Simulation summary

When S30Si20Te50 glass is calculated with r2SCAN+rVV10 (remark: a learned potential made the glass; this method failed its lab check; its conductivities tend to be low), the Allen–Feldman (AF) thermal conductivity at T = 300 K is 0.127 W/m-K and the coefficient of thermal diffusivity at 300 K is 0.112 mm²/s.

When Se50Te33Ge17 glass is calculated with r2SCAN+rVV10 (remark: a learned potential made the glass; this method failed its lab check; its conductivities tend to be low), the Allen–Feldman (AF) thermal conductivity at T = 300 K is 0.128 W/m-K and the coefficient of thermal diffusivity at 300 K is 0.105 mm²/s.

When HfO2-Y2O3-SiO2 glass (molar ratio 57.5:14.9:27.6) is calculated with r2SCAN+rVV10 (remark: a learned potential made the glass; this method failed its lab check; its conductivities tend to be low), the Allen–Feldman (AF) thermal conductivity at T = 300 K is 0.748 W/m-K and the coefficient of thermal diffusivity at 300 K is 0.319 mm²/s.

We ran r2SCAN+rVV10 on HfO2-Sc2O3 glass (molar ratio 71.8:28.2) (remark: a learned potential made the glass; this method failed its lab check; its conductivities tend to be low) and found that its Allen–Feldman (AF) thermal conductivity at T = 300 K is 0.914 W/m-K and its coefficient of thermal diffusivity at 300 K is 0.354 mm²/s.

When ZnO-In2O3-ZrO2-Ga2O3 glass (molar ratio 57.1:16.1:18.6:8.1) is calculated with r2SCAN+rVV10 (remark: a learned potential made the glass; this method failed its lab check; its conductivities tend to be low), the Allen–Feldman (AF) thermal conductivity at T = 300 K is 0.829 W/m-K and the coefficient of thermal diffusivity at 300 K is 0.318 mm²/s.

We ran r2SCAN+rVV10 on amorphous Ta75Ti25 oxide (remark: a learned potential made the glass; this method failed its lab check; its conductivities tend to be low) and found that its Allen–Feldman (AF) thermal conductivity at T = 300 K is 0.762 W/m-K and its coefficient of thermal diffusivity at 300 K is 0.331 mm²/s.

We ran r2SCAN+rVV10 on amorphous In56W17Al15Si12 oxide (remark: a learned potential made the glass; this method failed its lab check; its conductivities tend to be low) and found that its Allen–Feldman (AF) thermal conductivity at T = 300 K is 0.618 W/m-K and its coefficient of thermal diffusivity at 300 K is 0.272 mm²/s.

When TiO2-SiO2-La2O3 glass (molar ratio 57.1:33:9.9) is calculated with r2SCAN+rVV10 (remark: a learned potential made the glass; this method failed its lab check; its conductivities tend to be low), the Allen–Feldman (AF) thermal conductivity at T = 300 K is 0.881 W/m-K and the coefficient of thermal diffusivity at 300 K is 0.390 mm²/s.

We ran r2SCAN+rVV10 on Ga2O3-In2O3-GeO2-SnO2 glass (molar ratio 32:24.2:23.4:20.3) (remark: a learned potential made the glass; this method failed its lab check; its conductivities tend to be low) and found that its Allen–Feldman (AF) thermal conductivity at T = 300 K is 0.795 W/m-K and its coefficient of thermal diffusivity at 300 K is 0.316 mm²/s.

We ran r2SCAN+rVV10 on Hf0.5Al0.39Si0.11O1.47N0.22 glass (remark: a learned potential made the glass; this method failed its lab check; its conductivities tend to be low) and found that its Allen–Feldman (AF) thermal conductivity at T = 300 K is 0.817 W/m-K and its coefficient of thermal diffusivity at 300 K is 0.336 mm²/s.

When amorphous As14Se59Te27 is calculated with r2SCAN+rVV10 (remark: a learned potential made the glass; this method failed its lab check; its conductivities tend to be low), the Allen–Feldman (AF) thermal conductivity at T = 300 K is 0.138 W/m-K and the coefficient of thermal diffusivity at 300 K is 0.110 mm²/s.

We ran r2SCAN+rVV10 on ZrO2-BaO glass (molar ratio 79:21) (remark: a learned potential made the glass; this method failed its lab check; its conductivities tend to be low) and found that its Allen–Feldman (AF) thermal conductivity at T = 300 K is 0.779 W/m-K and its coefficient of thermal diffusivity at 300 K is 0.345 mm²/s.

When amorphous As31Ag11S58 is calculated with r2SCAN+rVV10 (remark: a learned potential made the glass; this method failed its lab check; its conductivities tend to be low), the Allen–Feldman (AF) thermal conductivity at T = 300 K is 0.199 W/m-K and the coefficient of thermal diffusivity at 300 K is 0.126 mm²/s.

When amorphous Sb23Sn9Te68 is calculated with r2SCAN+rVV10 (remark: a learned potential made the glass; this method failed its lab check; its conductivities tend to be low), the Allen–Feldman (AF) thermal conductivity at T = 300 K is 0.167 W/m-K and the coefficient of thermal diffusivity at 300 K is 0.145 mm²/s.

When Ta2O5-SiO2-HfO2 glass (molar ratio 25:48.8:26.2) is calculated with r2SCAN+rVV10 (remark: a learned potential made the glass; this method failed its lab check; its conductivities tend to be low), the Allen–Feldman (AF) thermal conductivity at T = 300 K is 0.599 W/m-K and the coefficient of thermal diffusivity at 300 K is 0.304 mm²/s.

When amorphous Al52Hf32Si16 oxynitride with 10% N is calculated with r2SCAN+rVV10 (remark: a learned potential made the glass; this method failed its lab check; its conductivities tend to be low), the Allen–Feldman (AF) thermal conductivity at T = 300 K is 0.895 W/m-K and the coefficient of thermal diffusivity at 300 K is 0.375 mm²/s.

We ran r2SCAN+rVV10 on amorphous Hf54Bi28Si18 oxide (remark: a learned potential made the glass; this method failed its lab check; its conductivities tend to be low) and found that its Allen–Feldman (AF) thermal conductivity at T = 300 K is 0.644 W/m-K and its coefficient of thermal diffusivity at 300 K is 0.284 mm²/s.

When amorphous Ge37Se49Te14 is calculated with r2SCAN+rVV10 (remark: a learned potential made the glass; this method failed its lab check; its conductivities tend to be low), the Allen–Feldman (AF) thermal conductivity at T = 300 K is 0.153 W/m-K and the coefficient of thermal diffusivity at 300 K is 0.118 mm²/s.

When amorphous Si78Al22 oxynitride with 60% N is calculated with r2SCAN+rVV10 (remark: a learned potential made the glass; this method failed its lab check; its conductivities tend to be low), the Allen–Feldman (AF) thermal conductivity at T = 300 K is 1.27 W/m-K and the coefficient of thermal diffusivity at 300 K is 0.611 mm²/s.

When amorphous Si86N14 at 2.344 g/cm³ is calculated with r2SCAN+rVV10 (remark: a learned potential made the glass; this method failed its lab check; its conductivities tend to be low), the Allen–Feldman (AF) thermal conductivity at T = 300 K is 0.765 W/m-K and the coefficient of thermal diffusivity at 300 K is 0.449 mm²/s.

When In2O3-Ga2O3-ZnO glass (24.5 mol% Ga2O3 and 18.2 mol% ZnO, balance In2O3) is calculated with r2SCAN+rVV10 (remark: a learned potential made the glass; this method failed its lab check; its conductivities tend to be low), the Allen–Feldman (AF) thermal conductivity at T = 300 K is 0.779 W/m-K and the coefficient of thermal diffusivity at 300 K is 0.307 mm²/s.

When Si58H17N15O10 glass (ρ = 2.235 g/cm³) is calculated with r2SCAN+rVV10 (remark: a learned potential made the glass; this method failed its lab check; its conductivities tend to be low), the Allen–Feldman (AF) thermal conductivity at T = 300 K is 0.629 W/m-K and the coefficient of thermal diffusivity at 300 K is 0.360 mm²/s.

We ran r2SCAN+rVV10 on Al2O3-ZrO2 glass (molar ratio 57.5:42.5) (remark: a learned potential made the glass; this method failed its lab check; its conductivities tend to be low) and found that its Allen–Feldman (AF) thermal conductivity at T = 300 K is 1.26 W/m-K and its coefficient of thermal diffusivity at 300 K is 0.499 mm²/s.

We ran r2SCAN+rVV10 on amorphous Zr90Ti10 oxide (remark: a learned potential made the glass; this method failed its lab check; its conductivities tend to be low) and found that its Allen–Feldman (AF) thermal conductivity at T = 300 K is 1.08 W/m-K and its coefficient of thermal diffusivity at 300 K is 0.419 mm²/s.

When Ta2O5-HfO2-ZrO2-Al2O3 glass (molar ratio 26.6:35.1:35.1:3.2) is calculated with r2SCAN+rVV10 (remark: a learned potential made the glass; this method failed its lab check; its conductivities tend to be low), the Allen–Feldman (AF) thermal conductivity at T = 300 K is 0.832 W/m-K and the coefficient of thermal diffusivity at 300 K is 0.341 mm²/s.

When Te66Sb14Ge12Ga8 glass is calculated with r2SCAN+rVV10 (remark: a learned potential made the glass; this method failed its lab check; its conductivities tend to be low), the Allen–Feldman (AF) thermal conductivity at T = 300 K is 0.144 W/m-K and the coefficient of thermal diffusivity at 300 K is 0.122 mm²/s.

When In2O3-SnO2-ZnO-GeO2 glass (molar ratio 34.2:38.9:16.1:10.7) is calculated with r2SCAN+rVV10 (remark: a learned potential made the glass; this method failed its lab check; its conductivities tend to be low), the Allen–Feldman (AF) thermal conductivity at T = 300 K is 0.766 W/m-K and the coefficient of thermal diffusivity at 300 K is 0.308 mm²/s.

When In2O3-HfO2 glass (molar ratio 80.2:19.8) is calculated with r2SCAN+rVV10 (remark: a learned potential made the glass; this method failed its lab check; its conductivities tend to be low), the Allen–Feldman (AF) thermal conductivity at T = 300 K is 0.791 W/m-K and the coefficient of thermal diffusivity at 300 K is 0.323 mm²/s.

When Al0.88Si0.12O1.21N0.23 glass is calculated with r2SCAN+rVV10 (remark: a learned potential made the glass; this method failed its lab check; its conductivities tend to be low), the Allen–Feldman (AF) thermal conductivity at T = 300 K is 1.42 W/m-K and the coefficient of thermal diffusivity at 300 K is 0.604 mm²/s.

We ran r2SCAN+rVV10 on Sb29Ge26Te24Se21 glass (remark: a learned potential made the glass; this method failed its lab check; its conductivities tend to be low) and found that its Allen–Feldman (AF) thermal conductivity at T = 300 K is 0.163 W/m-K and its coefficient of thermal diffusivity at 300 K is 0.125 mm²/s.

We ran r2SCAN+rVV10 on S36Sb33Ge31 glass (remark: a learned potential made the glass; this method failed its lab check; its conductivities tend to be low) and found that its Allen–Feldman (AF) thermal conductivity at T = 300 K is 0.186 W/m-K and its coefficient of thermal diffusivity at 300 K is 0.129 mm²/s.

We ran r2SCAN+rVV10 on amorphous Ta52Ba19Ti17Zr12 oxide (remark: a learned potential made the glass; this method failed its lab check; its conductivities tend to be low) and found that its Allen–Feldman (AF) thermal conductivity at T = 300 K is 0.646 W/m-K and its coefficient of thermal diffusivity at 300 K is 0.297 mm²/s.